First-principles data

Within HSE, the point defect Li(Al) in PdAl2 (Fm-3m) (1 in 32) (remark: doubtful) is found to have a substitution energy of 0.86 eV.